WO3 (space group No. 113), +3% shear strain between [110] and [001] by DFT-PBEsol → electron band mass 0.33 m_e; vs lab value: unstrained WO3 (P21/c): electron mass 0.9 m_e (298 K, approximate value)
Sr2Al2Te5 (space group No. 164), on the lattice of Ca2Al2Te5 by r2SCAN+D3(BJ) → electron band mass 0.18 m_e